DFT (PBEsol) predicts that sodium lanthanum disulfide (NaLaS2) (I41/amd, tetragonal) has a volume of 24.8 Å³ per atom.
DFT (PBEsol) gives a Sb_{Ge} center in copper germanium selenide (Cu2GeSe3) (Cm, monoclinic) (1-in-5 replacement) a density of states within about 0.4 eV of the Fermi level of 0.228 states/eV per atom.